Calculated properties

Crystal & Space group & Functional & Result \\
\hline
Pt3Te8 & P-3m1 & r2SCAN meta-GGA & formation enthalpy -0.27 eV/atom \\
MgAg$_{2}$SiS$_{4}$ & I-4 & r2SCAN meta-GGA & atomic volume 21.6 Å³/atom \\